DFT results

V₃Mo (No. 63), (001) face, thickness t = 4.3 Å by PET-OMat-S (machine-learned potential) -> surface energy 2.44 J m⁻²
Cs₂IrOCl₅ (No. 63), (001) face, thickness t = 4.3 Å by HSE06 -> surface energy 0.08 J m⁻²
YbFe₂Ge₂ (No. 139), (100) face, thickness t = 5.8 Å by PBEsol -> surface energy 1.77 J m⁻²
InSn3Se4 (P4/mmm), (110) surface, 5.9 Å film by r²SCAN -> surface energy 0.13 J m⁻²
cotunnite lead dichloride (No. 62), (001) face, thickness t = 19.9 Å by HSE06 -> surface energy 0.26 J m⁻²
W₈Ru (No. 139), (110) face, thickness t = 13.3 Å by PET-MAD-S 1.6 (machine-learned potential) -> surface energy 3.69 J m⁻²
AgF₂H (No. 166), (112̄0) face, thickness t = 9.2 Å by revTPSS (remark: doubtful: it includes the strain energy of another functional's geometry) -> surface energy 0.15 J m⁻²
Sc₂PdZn₆ (No. 12), (100) face, thickness t = 9.0 Å by HSE06 (remark: doubtful: it includes the strain energy of another functional's geometry) -> surface energy 1.10 J m⁻²